Ir6NbZr (space group P4/mmm) was studied in r2SCAN, where its bulk modulus equals 312 GPa.

Within r2SCAN, MgMnP (space group P4/nmm) is found to have a bulk modulus of 69 GPa.

Ni16Nb6Si7 (space group Fm-3m) was studied in r2SCAN, where its bulk modulus equals 237 GPa.

Within r2SCAN, InPt2Ho (space group P63/mmc) is found to have a bulk modulus of 139 GPa.

Within r²SCAN+rVV10, CaLa3As4 (space group Pm-3m) is found to have a bulk modulus of 65 GPa.

Cu5Eu (space group P6/mmm) was studied in r2SCAN, where its bulk modulus equals 102 GPa.

Within r2SCAN, Au2Ag3Ba (space group P6/mmm) is found to have a bulk modulus of 74 GPa.

Zr3ZnIn2 (space group P4/mmm) was studied in r2SCAN, where its bulk modulus equals 103 GPa.

Ga2La6ON (space group Fm-3m) was studied in r²SCAN+rVV10, where its bulk modulus equals 74 GPa.

Within r2SCAN, tetragonal Zn3P2 is found to have a bulk modulus of 74 GPa.

Within r2SCAN, Ga2ZnCu2Pt2 (space group C2/m) is found to have a bulk modulus of 159 GPa.

In2AuCa3 (space group P4/mmm) was studied in r2SCAN, where its bulk modulus equals 43 GPa.

Ga2ZnMg6 (space group C2/m) was studied in r2SCAN, where its bulk modulus equals 48 GPa.

InAgLaSr (space group F-43m) was studied in r2SCAN, where its bulk modulus equals 42 GPa.

Within r2SCAN, Rh4La2Ge3Sb (space group P-4m2) is found to have a bulk modulus of 136 GPa.

BiAg2BaAs (space group P4/nmm) was studied in r²SCAN+rVV10, where its bulk modulus equals 60 GPa.

Within r²SCAN+U, Cr2O3 (space group Ia-3) is found to have a bulk modulus of 219 GPa. Experimentally, Cr2O3 (eskolaite, corundum type, R-3c) has a bulk modulus of 231 GPa (300 K).

Within r²SCAN+rVV10, TaTe4 (space group P4/mcc) is found to have a bulk modulus of 43 GPa.

Within r2SCAN, W2Nb3Ta2 (space group C2/m) is found to have a bulk modulus of 216 GPa.

C6H12ClCuNO5 (space group Cc) was studied in r²SCAN+rVV10, where its bulk modulus equals 26 GPa.

Al8Rh2Mo (space group Immm) was studied in r2SCAN, where its bulk modulus equals 148 GPa.

Ir3Co3Mo2 (space group Pm) was studied in r2SCAN, where its bulk modulus equals 280 GPa.

Within r2SCAN, Hf4Sb3 (space group I-43d) is found to have a bulk modulus of 115 GPa.

Na2VSO4F3 (space group P-1) was studied in r²SCAN+U, where its bulk modulus equals 53 GPa.

CaAl2Si2-type Cd2BaAs2 was studied in r²SCAN+rVV10, where its bulk modulus equals 53 GPa.

AlZn4 (space group R-3m) was studied in r2SCAN, where its bulk modulus equals 88 GPa.

Cr5V3 (space group P4/mmm) was studied in r2SCAN, where its bulk modulus equals 116 GPa.

Within r²SCAN+U, Rb3CrO6H6 (space group R-3c) is found to have a bulk modulus of 28 GPa.

Within r²SCAN+rVV10, Nb2Te (space group P4/nmm) is found to have a bulk modulus of 73 GPa.

Within r2SCAN, Zn6Ag5Pt (space group Immm) is found to have a bulk modulus of 113 GPa.

Within r2SCAN, CaGaO(BO3) (space group Ccc2) is found to have a bulk modulus of 88 GPa.

Within r2SCAN, CeCo4B4-type Rh4LuB4 is found to have a bulk modulus of 249 GPa.